First-principles data

r²SCAN predicts that KCa(CO₃)F (P6̄m2, No. 187) has a density of 2.64 g/cm³, an energy above competing phases of 0 meV/atom and a cohesive energy of 5.47 eV/atom.
HSE predicts that Cu₂ZnIn₂Se₅ (Cm, No. 8) has a highest vibration at Γ, without the longitudinal shift, in HSE06 of 235 cm⁻¹, a strength of the strongest infrared line in HSE06 of 214 km/mol per formula unit, a strength per volume of all the infrared lines in HSE06 of 6.09 km/mol per Å³, a share of the strongest infrared line in the strength of all, in HSE06 of 14 % and a frequency of the strongest infrared line in HSE06 of 218 cm⁻¹.
HSE gives Cu2ZnGeSeS3 (Cm) a volume of 19.6 Å³/atom.
RPBE against the same mixture relaxed again predicts that Zr₂Co₃Ga (P6₃/mmc, No. 194) (compare: mixture) has an energy in RPBE above the mixture of its competing phases of -21 meV per atom.
G0W0 with spin-orbit coupling gives AlSiTe (R3̄m, No. 166) a calculated band gap of 1.79 eV.
r²SCAN gives LuNbC2 (R-3m) a bulk modulus of 222 GPa.
r2SCAN+rVV10, averaged at 300 K gives RbTlGeS₃ (C2/m, No. 12) a mean hole mass of 1.23 mₑ.
r2SCAN, from the optical spectrum gives ScTiAs (I4/mmm, No. 139) a plasma energy of the free electrons of 2.05 eV.
HSEsol predicts that Na2PbBr4 (Cmmm) has a magnetic moment of 0.00 μB/atom.
r2SCAN+DMFT at 600 K with no U on the anions, paramagnetic predicts that LiTiO₂ (I4₁/amd, No. 141) has an energy of the lowest plasmon by DMFT, for the best-conducting or the mean polarisation of 2.25 eV.
Kwant, on bands from HSE06 with spin-orbit coupling gives SrSnTeO₆ (P312, No. 149) (remark: or less, for an indirect gap, without phonons) a peak forward tunnelling current of -6 log₁₀ of A/cm² and a tunnelling current at a reverse bias of 0.3 V of -6 log₁₀ of A/cm².
r²SCAN predicts that the (112) face of MoPd₇ (C2/m, No. 12) has a surface energy of 1.72 J/m2.
r2SCAN+rVV10 gives Ga₄SnSb₂Te (I4̄, No. 82) a volume of 28.9 Å³/atom.
GGA-PBEsol predicts that ZrNbPt6 (P4/mmm) has a formation energy of -0.79 eV/atom.
r²SCAN predicts that Fe₅Co₄ (I4/mmm, No. 139) has a magnetic moment of 2.44 μB/atom.
r²SCAN predicts that SrRh6As4 (P-6m2) has a width of the hyperbolic range of photon energy of 0.00 eV, a chroma C* of 3, a lightness L* of 77, a redness a* of -3, a yellowness b* of 0.0 and a least plasma energy over polarisations of 3.00 eV.